## a 4-atom Co cluster on bare monoclinic WO3(001), lowest form found, unreacted with the surface
rev-vdW-DF2 results
remark: the same calculation in r2SCAN+rVV10 missed its lab check
energy per atom relative to the bulk metal: 1.39 eV
E_bind per atom, free-atom reference (positive = stable): 3.78 eV
ΔE of fission into supported clusters of size 2 and 2: 0.32 eV

## amorphous In-Ga-Zn oxide (In:Ga:Zn = 3:1:1), O atom (bonded to 2 In and 1 Zn; 3.01 Å from the defect) at an O vacancy (charge +2; the missing O was bonded to 3 In; nearest metals In at 2.4 Å, In at 2.5 Å, In at 3.0 Å, Zn at 3.1 Å and In at 3.2 Å)
r2SCAN results
remark: not checked against measurements; a learned potential made the glass; without the cell's charged background, about 0.2 eV higher per unit of positive charge; with the core hole its sign may differ
O 1s binding energy shift without final-state effects, relative to the O average in the defect-free film: 0.26 eV
initial-state O 1s core-level binding energy shift relative to the same atom in the defect-free structure: 0.21 eV

## titanium monosilicide (TiSi) (Pnma), vanadium diffusion by exchange with a vacancy, Ti-site substitution plus Ti vacancy, b < c < a cell convention, element-rich limits at the elemental phases or spontaneous vacancy onset, ignoring other compounds
optB86b-vdW on r2SCAN geometries results
remark: the same calculation in r2SCAN missed its lab check; diffusion in real samples may be far faster
activation energy of diffusion with equilibrium vacancies, Ti-rich: 6.47 eV
activation energy of diffusion with equilibrium vacancies, Si-rich: 4.92 eV

## amorphous InGaZnO_x (In/Ga/Zn molar ratio 1/4/1), H atom (neighbours Ga at 1.59 Å (which has 3 O), Zn at 1.80 Å (5 O); nearest O at 2.50 and 2.60 Å) at interstitial H (charge -1; as H on metal; nearest metals Ga at 1.6 Å, Zn at 1.8 Å, Ga at 2.8 Å, Ga at 2.9 Å and In at 3.1 Å)
HSE06 on r2SCAN geometries results
remark: such values missed their lab check, which had only other elements; a learned potential made the glass; usually not the lowest form at this charge; includes a lasting rearrangement of the glass
²H NMR quadrupolar coupling parameter C_Q: 0.096 MHz
EFG asymmetry parameter η: 0.13

## surface reaction HCOOH(ads) → HCO(ads) + OH(ads) on CO-covered Ir(111) (3.9 CO per nm²), simulation cell of 1.03 nm² in the surface plane
harmonic transition-state theory on r2SCAN+rVV10//rev-vdW-DF2 results
remark: the same calculation in rev-vdW-DF2 missed its lab check on clean surfaces' barriers; any barrier to entering the layer is left out
decadic logarithm of the reactive sticking coefficient at 300 °C in the absence of blocking by the layer: -0.4

## amorphous In-Zn oxide (In:Zn = 5:1), O atom (bonded to 3 In at 2.05 to 2.22 Å), defect-free, quenched sample 3
r2SCAN with semicore states results
remark: such values missed their lab check; a learned potential made the glass
C_Q (e²qQ/h) of ¹⁷O: -3.33 MHz

## amorphous InGaZnO_x (In/Ga/Zn molar ratio 2/3/1), O atom (bonded to 2 Ga and 2 Zn; 2.92 Å from the defect) at interstitial H (charge -1; as H on metal; nearest metals Ga at 1.9 Å, In at 1.9 Å, Ga at 3.0 Å, Ga at 3.2 Å and Ga at 3.3 Å)
HSE06 on r2SCAN geometries results
remark: such values missed their lab check; a learned potential made the glass; usually not the lowest form at this charge
C_Q (e²qQ/h) of ¹⁷O: 3.14 MHz

## α-cristobalite SiO2(101) with a single-silanol density of 4.9 nm⁻², reaction O-Si(SiCl3)Cl2* + NH3 → O-SiCl2(NH2)* + SiHCl3 (co-reactant's ligand exchange; following O-H* + Si2Cl6 → O-Si(SiCl3)Cl2* + HCl; the grafted Si is bonded to one O of the surface; SiCl3 = trichlorosilyl), periodic cell with a 1.63 nm² cross section
r2SCAN+rVV10 results
remark: this method missed its lab check on barriers
E_act (adsorbed reactants → TS): 1.18 eV
transition-state energy relative to the separated reactants: 0.47 eV
reverse barrier height measured from the adsorbed product state: 1.51 eV

## perfect crystal of hcp Ru, tensile test along the (20-21) normal at 0 K with fixed in-plane lattice parameters and no shear, slip prevented by using the smallest cell, tension taken as positive
RPBE results
normal component of stress at 18% extension: 43.2 GPa
normal component of stress at 19.5% extension: 43.3 GPa
normal component of stress at 20.25% extension: 43.2 GPa
normal component of stress at 21% extension: 43.0 GPa
normal component of stress at 24% extension: 41.6 GPa
normal component of stress at 27% extension: 39.3 GPa

## 4H-silicon carbide (P63mc), defect pair of a chlorine-on-carbon substitution and the carbon self-interstitial (Cl_C–C_i), at the h site of C, total magnetic moment 0 μ_B for q = +1 and 1 μ_B for q = 0, metastable configuration for q = +1
HISS results
remark: it has rearranged away from the named sites; such values missed their lab check
E_rel (q = +1, from the q = 0 geometry): 0.57 eV
Huang–Rhys factor in charge state +1, starting from the geometry of charge state 0: 8.6
effective vibrational quantum ħΩ at charge +1 along the generalized coordinate Q between charge states +1 and 0: 61 meV
E_rel (q = 0, from the q = +1 geometry): 0.56 eV
Huang–Rhys factor in charge state 0, starting from the geometry of charge state +1: 8.1
effective vibrational quantum ħΩ at charge 0 along the generalized coordinate Q between charge states +1 and 0: 63 meV

## indium zinc oxide (amorphous, 1 In per 2 Zn), O atom (bonded to 1 In and 3 Zn; 2.34 Å from the defect) at an O vacancy holding one H (charge +1; as H on metal; the missing O was bonded to 5 Zn; nearest metals Zn at 1.9 Å, Zn at 2.0 Å, Zn at 2.1 Å, Zn at 2.4 Å and Zn at 2.5 Å)
r2SCAN results
remark: not checked against measurements; a learned potential made the glass; without the cell's charged background, about 0.2 eV higher per unit of positive charge; with the core hole its sign may differ
O 1s binding energy shift without final-state effects, relative to the O average in the defect-free film: -0.23 eV
initial-state O 1s core-level binding energy shift relative to the same atom in the defect-free structure: -0.03 eV

## reaction Al(MeCp)Cl2* → Al(MeCp)Cl* + Cl* on Al-terminated D023-ZrAl3(110)
optB88-vdW//rev-vdW-DF2 results
remark: the same calculation in rev-vdW-DF2 missed its lab check
barrier height from the adsorbed reactant to the transition state: 0.07 eV
ETS relative to the gas-phase reactant: -2.33 eV